[DFT (r2SCAN)] oxygen vacancy in amorphous indium–gallium–zinc oxide (In:Ga:Zn atomic ratio 4:1:1), 174-atom sample no. 2, Fermi level at the conduction band minimum, against ½O2 (remark: a learned potential made the glass; not checked against measurements; the highest saddle's energy is only estimated; corrected for the glass's own relaxation): ΔEf(min) + ΔEm(long-range) for charge state +2 = 3.00 eV
[r2SCAN+rVV10] non-crystalline SiO2 bearing 4.1 surface OH groups per nm², reaction O-H* + SiMe(OMe)3 → O-SiMe(OMe)2* + MeOH (first ligand exchange), 1.45 nm² cell (remark: one patch of a glass that a learned potential made): pre-reaction HOMO level of the slab relative to E_vac = -8.14 eV, energy of the slab's lowest unoccupied state relative to the vacuum level before reaction = -1.94 eV, outward dipole change Δμ per cell (TS − initial surface) = 0.24 e Å
[HSE06 on r2SCAN geometries] InGaZnO4 in the amorphous state, O atom (bonded to 3 In and 2 Ga; 3.87 Å from the defect) at interstitial H (charge +1; as a hydroxyl; nearest metals In at 2.5 Å, Ga at 2.6 Å, Ga at 2.7 Å, Zn at 2.7 Å and In at 3.0 Å) (remark: such values missed their lab check; a learned potential made the glass; the sign means little, as η is near 1): NQCC C_Q for ¹⁷O = -2.24 MHz
[DFT (r2SCAN)] ferroelectric orthorhombic hafnium oxide, Si-vacancy pair (Si_Hf–Va_Hf), in the lowest form on its migration path (remark: a rival form or path lies close; an unsure charge correction; not checked against measurements): relaxation volume in charge state -4 with the Fermi level at the valence band maximum = 12.5 Å3, relaxation volume for q = -4, EF at the CBM = 5.4 Å3
[ωB97M-V//ωB97X-D3(BJ)] the gas-phase dissociative electron attachment e⁻ + Nb(vinyl)F4 → Nb(vinyl)F3⁻ + F (remark: not checked against measurements; a ground state's spin is unsure): 0 K thermochemical threshold energy = 4.06 eV
[rev-vdW-DF2] reaction MoH2(EtCp)2(g) + 4 chd(g) → Mo(s) + 4 C6H6(g) + 7 C2H4(g), chd: 1,3-cyclohexadiene (remark: this method missed its lab check, putting depositions too far uphill): reaction energy without zero-point or thermal corrections = 1.76 eV, Gibbs free energy of reaction at 200 °C and 1 bar partial pressure of each gas = -3.15 eV, Gibbs free energy of reaction at 300 °C and 1 bar partial pressure of each gas = -4.10 eV, Gibbs free energy of reaction at 400 °C and 1 bar partial pressure of each gas = -5.04 eV
[DFT (r2SCAN)] niobium nitride [No. 187], Cu solute, rich limits set by the pure elements or spontaneous vacancies, ignoring other compounds (remark: this method missed its lab check): activation energy for Nb-vacancy-mediated diffusion at equilibrium under Nb-rich conditions, referenced to the most stable site = 5.47 eV, equilibrium activation energy for diffusion by the N vacancy mechanism, relative to its most stable site (Nb-rich limit) = 5.80 eV, equilibrium activation energy for diffusion by the Nb vacancy mechanism, relative to its most stable site (N-rich limit) = 2.81 eV, activation energy for N-vacancy-mediated diffusion at equilibrium under N-rich conditions, referenced to the most stable site = 13.77 eV
[optB88-vdW//rev-vdW-DF2] Ru(dmbd)(CO) adsorbed on Ru(10-15), dmbd: 2,3-dimethylbutadiene (remark: the same calculation in rev-vdW-DF2 missed its lab check): formation energy referenced to solid Ru and gas-phase CH4, H2O and H2 = 3.94 eV
[r2SCAN+rVV10] fluorinated m-ZrO2(-111), F areal density 18.0 × 10¹⁴ cm⁻², ligand transfer F* + AlCl(CH3)2 → CH3* + AlFCl(CH3), which hands CH3 to a top Zr atom (originally bonded to 5 F and 3 O), 1.33 nm² cell (remark: the starting site has a lower form; the surface is metastable, as it has a lower form): C-Zr distance of the newly formed bond in the product = 2.20 Å
[rev-vdW-DF2] monolayer α-In2Se3 (tetrahedral side down) atop monolayer α-In2Se3 (tetrahedral side up) in the AcBbA BcCaB arrangement, at +2% biaxial strain, sites lettered from the bottom, anions in capitals (remark: not checked against measurements; a layer's own planes slip at some shifts, so it may keep its form only by symmetry): potential step (top vacuum minus bottom vacuum) = 0.5 mV, interlayer shear mode of rigid layers = 12.4 cm^-1, interlayer breathing mode of rigid layers = 20.8 cm^-1, electrostatic potential offset Δφ of the upper layer relative to the lower (averaged over atomic positions) = -0.4 mV
[DFT (r2SCAN)] monoclinic (P21/c) HfO2 with Al on 6.25% of the cation sites and Ta on 6.25% of the cation sites, clamped to the polar phase's (001) plane at 0% biaxial strain, in its own lowest orientation, one quasi-random Hf28Al2Ta2O64 cell (remark: not checked against measurements): shortest lattice parameter of the pseudocubic cell = 4.991 Å, intermediate axis length of the pseudocubic unit cell = 5.247 Å, max(apc, bpc, cpc) = 5.256 Å
[ωB97X-D3(BJ)] gaseous IrH(PF3)⁻, doublet, anion of: hydrido(trifluorophosphine)iridium: distance between Ir and H = 1.718 Å, distance between Ir and P = 2.090 Å, H–Ir–P angle = 180 °